When Cd substituting for Pt in L11 PtCu (25% Cd) is calculated with HSE06, the electronic density of states near the Fermi level (within about 0.4 eV) is 0.310 states/eV per atom.
When Hf substituting for Sc in Sc2C (discandium carbide) [P-3m1] (1 in 18) is calculated with r2SCAN, the a-axis lattice constant is 3.319 Å, the unit-cell parameter c is 5.635 Å, the average bond length at the dopant site (3 nearest neighbors) is 2.208 Å and the change in average atomic volume is -0.649 %.
We ran PBEsol on Br substituting for O (next to 2 Cu) in Ba2CuO3 [Immm] (1 in 15) and found that its electronic density of states near the Fermi level (within about 0.4 eV) is 0.121 states/eV per atom.
We ran HSE06 on Ge substituting for Sb in Sc4BiSb2 [I-42d] (1 in 8) and found that its electronic density of states near the Fermi level (within about 0.4 eV) is 0.811 states/eV per atom.
When the (100) surface of Zr2AgAl2 [P4/mbm] (16.6 Å film) is calculated with SevenNet-l3i5 (machine-learned potential), the surface energy per unit area is 1.36 J/m².
We ran HISS on a neutral Te-on-Ca antisite in CaY2Te3 [P-3m1] (24-atom cell) and found that its electronic density of states near the Fermi level (within about 0.4 eV) is 0.279 states/eV per atom.
We ran r2SCAN+D4 on a neutral vacant Mg site (site 2 of 3) in Mg5ZnO6 [P-3m1] (48-atom cell) (remark: doubtful: the moment doesn't fit the electron count, so bands are partly filled on this k-mesh) and found that its total magnetization of the cell is 1.85 Bohr magnetons and its largest single-site spin moment (m_max) is 0.280 Bohr magnetons.
When Cr3Rh4 [C2/m] is calculated with PBEsol, the bulk modulus K is 277 GPa.